DFT results

W4TaH (Cmcm, no. 63) by r²SCAN+D4 → volume per atom 14.0 Å3/atom
V4Mo2Si5 (Ibam) by r2SCAN → E_f -0.54 eV per atom
CuHoO3 (Pnma, no. 62), temperature: 300 by HSE06 → phonon thermal conductivity in the direction of highest conductivity at room temperature from HSE06 Boltzmann transport calculations 11.43 W/m-K, isotropic average of κ_l at room temperature in the absence of isotopic disorder (HSE06 Boltzmann transport calculation) 7.87 W/m-K, fraction of the scattering of heat-carrying phonons arising from four-phonon (4ph) processes in an HSE06 Boltzmann transport calculation at room temperature 4.9 %, phonon MFP at 50% of cumulative κ_L at room temperature from the HSE06 Boltzmann transport equation 33.1 nm, a-axis lattice thermal conductivity at room temperature (BTE, HSE06) 5.20 W/m-K, lattice thermal conductivity along the b axis at room temperature from the Boltzmann transport equation with HSE06 11.43 W/m-K
ErLuH2O2 (P-4m2) by r2SCAN → r2SCAN electronic dielectric constant 4.50
BaCsP (Pnma, no. 62) by r2SCAN → magnetic moment per atom 0.00 Bohr magnetons per atom
ZnAl2GeN4 (P-42m) by r2SCAN → calculated bandgap 2.93 eV
platinum(II) iodide (Pnnm, no. 58), temperature: 600, bands: hse06, carriers: electrons, doping: 19 by phonons at Γ and the response to a field (r²SCAN) → AMSET input static dielectric constant ε_0 6.3, effective polar optical phonon energy 5 meV
iridium monoboride (F-43m, no. 216) by G0W0@r²SCAN → calculated G0W0 band gap used for the scissor correction of the spectrum 0.47 eV, calculated electronic energy gap E_g in the G0W0 approximation 0.47 eV
NiGe2 (Fm-3m) by r2SCAN → elastic shear modulus 38 GPa, Young's modulus 103 GPa
Ru4BaB4 (P42/n, no. 86) by Meep, on r²SCAN → dense-line contrast of the mask 95.4 %, mask-induced best-focus difference between two pitches 7.7 nm
BaCu6O4 (Pnna) by r²SCAN+U → volume per atom 15.2 Å3/atom
Ca3Sb2 (P-3m1) by r²SCANh → volume per atom 34.0 Å3/atom